Calculated properties

formula, space group, functional, result
K2Np(PO4)2, #147, HSE, theoretical band gap 4.0 eV
Na6PbI8, #225, r2SCAN+rVV10, theoretical band gap 3.5 eV
Pd2Zn3, #166, r²SCAN, formation energy -0.5 eV/atom
CoNb4C2S4, #10, HSE, theoretical band gap 0.0 eV
Na6CoF8, Fm-3m, HSE, theoretical band gap 5.1 eV
MgPb2As2, #36, r2SCAN+rVV10 shifted to the HSE06 gap, refractive index at 589 nm (along a) 5.31; refractive index at 589 nm (along b) 5.29; refractive index at 589 nm (along c) 4.13
Sc2PtAl3, #194, r²SCAN, field gradient Vzz (Sc) -0.54 ×10²¹ V/m²; field gradient's asymmetry (Sc) 0.00; quadrupole coupling size (Sc) 2.87 MHz; highest NQR line (Sc) 0.616 MHz; field gradient Vzz (Al) -0.94 ×10²¹ V/m²; field gradient's asymmetry (Al) 0.44
Ba2Pd6SnSb, #12, r²SCAN, colour CIELAB (L*) 76; colour CIELAB (a*) 2; colour CIELAB (b*) -3; colour CIELAB (C*) 4
Ag2MgTeS4, #74, r²SCAN, mean Bader charge (Ag) 0.51 e; mean Bader charge (Mg) 1.70 e; mean Bader charge (Te) 1.17 e; mean Bader charge (S) -0.97 e
AgSn5, #65, r²SCAN, unscreened plasma energy of free electrons 8.02 eV; least unscreened plasma energy over polarisations 5.55 eV; lowest plasmon 12.80 eV; plasmonic quality −ε1/ε2 at 633 nm 1.3; sunlight absorbed by an opaque piece 16 %; daylight through a 10 nm film 13 %
RbNa2AcBr6, #146, r2SCAN+rVV10 shifted to the HSE06 gap, refractive index at 589 nm (across c) 1.75; refractive index at 589 nm (along c) 1.74
YAg2SbSe4, #10, r²SCAN, "electrons per atom (filled shells, Se 4p) 4.7; band centre from the valence band top (filled shells, Se 4p) -3.27 eV"